First-principles data

Within rev-vdW-DF2, an ordered monolayer of the phosphonic acid C11H23O3P (R-PO(OH)2 → RPO3H* + ½ H2, R = undec-10-enyl) on Au(111) (clean surface) (remark: this kind of calculation missed its lab check; without the herringbone reconstruction) is found to have a grafting density σ with minimum energy per molecule (σ = 3.43, 3.92 or 4.58) of 4.58 molecules/nm².